When a (110)-oriented surface of MnFe2Co in #99 (film thickness 5.9 Å) is calculated with DFT (PBEsol), the surface energy σ is 2.99 J/m^2.
We ran DFT (r2SCAN) on a (100)-oriented surface of TiVCo2Si2 in #31 (film thickness 3.6 Å) (remark: doubtful: it includes the strain energy of another functional's geometry) and found that its surface energy σ is 2.68 J/m^2.
We ran MACE-MPA-0 (machine-learned potential) on a (110)-oriented surface of CsCl-type ruthenium monoaluminide (film thickness 4.2 Å) and found that its surface energy σ is 2.31 J/m^2.
When a (001)-oriented surface of HT-clinoenstatite magnesium metasilicate (film thickness 9.8 Å) is calculated with DFT (PBEsol), the surface energy σ is 1.12 J/m^2.